Calculated properties

4H-SiC (P63mc), N on C's site next to interstitial O, 4H polytype, charge 0, spin 1/2, on the quasi-cubic site of C, about Cs symmetry, nucleus: C with 4 Si at 1.85 to 1.88 Å, 1.85 Å from the atom with the most spin, mean of 2 alike / DD-PBE0 on HSE06 geometries (remark: this charge is never the stable one) / ¹³C Fermi contact term a 27.7 MHz / anisotropic ¹³C HFC A_aniso (A∥ = A_iso + 2A_aniso) 2.53 MHz / atomic spin population (Voronoi partitioning) 0.039 electrons
α-alumina, V_Al-C_Al, charge +3, spin 5/2, about C1 symmetry, nucleus: C with 3 O at 1.28 to 1.29 Å, part of the defect, 6.48 Å from the atom with the most spin / r2SCAN on HSE06 geometries (remark: in a test radical the isotropic part was over 25% off the all-electron value) / ¹³C Fermi contact term a -0.01 MHz / anisotropic ¹³C HFC A_aniso (A∥ = A_iso + 2A_aniso) 0.18 MHz
C (Fd-3m), B on C's site next to a vacancy of C, charge 0, spin 1/2, about Cs symmetry, nucleus: C with 4 C at 1.54 to 1.56 Å, 2.44 Å from the atom with the most spin, mean of 2 alike, the higher in isotropic coupling's size of 2 such / hybrid DFT (HSE06) (remark: may be spin-contaminated) / ¹³C Fermi contact term a 24.7 MHz / anisotropic ¹³C HFC A_aniso (A∥ = A_iso + 2A_aniso) 3.84 MHz / atomic spin population (Voronoi partitioning) 0.029 electrons / s contribution to the site's PAW-sphere spin magnetisation 0.004 electrons / PAW-sphere p spin population of the atom 0.019 electrons
beta-Si3N4 (P63/m), B on Si's site next to C on N's site, charge -1, spin 1/2, on the N site with 3 Si at a mean 1.73 Å, about Cs symmetry, nucleus: C with 1 B at 1.64 Å and 2 Si at 1.82 Å, part of the defect and with the most spin / hybrid DFT (HSE06) / ¹³C Fermi contact term a 65.2 MHz / anisotropic ¹³C HFC A_aniso (A∥ = A_iso + 2A_aniso) 66.6 MHz / atomic spin population (Voronoi partitioning) 0.740 electrons / s contribution to the site's PAW-sphere spin magnetisation 0.022 electrons / PAW-sphere p spin population of the atom 0.371 electrons
magnesium oxide, C_O defect, charge +2, spin 1, about C2v symmetry, nucleus: C with 1 O at 1.39 Å and 4 Mg at 2.10 to 2.30 Å, part of the defect and with the most spin / PBEsol on HSE06 geometries (remark: this charge is never the stable one) / ¹³C Fermi contact term a 39.2 MHz / anisotropic ¹³C HFC A_aniso (A∥ = A_iso + 2A_aniso) -33.0 MHz / atomic spin population (Voronoi partitioning) 1.243 electrons
silicon, C_i-Sb_Si, charge 0, spin 1/2, about Cs symmetry, nucleus: C with 3 Si at 1.77 to 1.80 Å, part of the defect, 1.77 Å from the atom with the most spin / r2SCAN on HSE06 geometries (remark: rough, as it's sensitive to the k-mesh; in a test radical the isotropic part was over 25% off the all-electron value) / ¹³C Fermi contact term a 7.07 MHz / anisotropic ¹³C HFC A_aniso (A∥ = A_iso + 2A_aniso) 1.58 MHz
monoclinic hafnium oxide (P21/c, No. 14), Si_Hf-C_O, charge +3, spin 1/2, on the O site with 3 Hf at a mean 2.08 Å, about C1 symmetry, nucleus: C with 2 O at 1.33 to 1.38 Å, 1 Si at 1.84 Å and 1 Hf at 2.71 Å, part of the defect and with the most spin / r2SCAN on HSE06 geometries (remark: in a test radical the isotropic part was over 25% off the all-electron value) / ¹³C Fermi contact term a 163 MHz / anisotropic ¹³C HFC A_aniso (A∥ = A_iso + 2A_aniso) 57.4 MHz